DFT results

formula & case & theory & remark & core-level C 1s binding-energy shift (relative to C bonded to N and 3 C in gaseous W(NtBu)2(NMe2)2, after adding the adsorbate-free surface's work function) [eV] \\
\hline
distorted form of the adsorbate-free c-TaN(100) surface & C atom (in C12H30N4W; bonded to N and 3 C; one of 2 alike) of reacted W(NtBu)2(NMe2)2 (split into C10H24N3W (on N and Ta) and C2H6N (on Ta)), coverage 0.65 × 10¹⁴ cm⁻² & PBEsol ΔSCF on r2SCAN+rVV10 geometries & not checked against measurements; the thin slab distorts; the surface is metastable, as it has a lower form; the slab is probably too thin, so it may be 0.4 eV off; other products may be lower; the hole is probably overscreened in this small cell & -0.95 \\